First-principles data

r²SCAN predicts that amorphous indium zinc oxide (In:Zn = 1:5 in atomic ratio) with interstitial hydrogen (q = -1, H–Zn = 1.64 and 1.66 Å, nearest O at 2.38 Å from H) (remark: a learned potential made the glass; this method's wavenumbers just missed their lab check) has a maximum harmonic vibrational wavenumber of H of 1584 cm-1 and a Bader net charge on hydrogen of -0.40 e.